Calculated properties

[BEEF-vdW, on RPBE's structures] VPt3 (Pm-3m), (111) surface plane: adsorption energy of H by BEEF-vdW = -0.25 eV, adsorption energy of O by BEEF-vdW = -0.80 eV, adsorption energy of H less that of O by BEEF-vdW = 0.55 eV
[r2SCAN+rVV10] RaGaAlSe4 (P4/nbm) (remark: no self-trapped carrier was found): hole self-trapping energy = 0.00 eV
[HSEsol] Hg16CdBe15Te32 (I-4): energy of formation = -0.36 eV/atom
[r2SCAN] GaNbO4 (C2/m): shear modulus = 67 GPa, Young's modulus = 180 GPa
[r2SCAN] HfAu9 (C2/m): density = 18.25 g/cm³, energy above competing phases = 19 meV/atom, cohesive energy = 3.91 eV/atom, states at Fermi level = 0.34 per eV per atom
[r2SCAN+rVV10] ZrPd6Bi (P4/mmm): shear modulus = 61 GPa, Young's modulus = 164 GPa
[r2SCAN] copper tantalum sulfide (I-42m): shear modulus = 23 GPa, Young's modulus = 63 GPa
[r2SCAN] BaCaAlO3Cl (P4/nmm): bulk modulus = 67 GPa
[r2SCAN] Co8Zn4Ga3Ge (C2/m): energy of formation = -0.07 eV/atom
[r2SCAN] Ni3Sn2Sb (Cmcm): density = 8.71 g/cm³, energy above competing phases = -3 meV/atom, cohesive energy = 4.05 eV/atom, states at Fermi level = 0.47 per eV per atom
[DD-RSH-CAM with spin-orbit coupling] AlSe (R3m): calculated band gap = 2.54 eV
[RPBE] ErPdAs (P63/mmc), (10-14) surface: adsorption energy of whole N2 in RPBE = -0.20 eV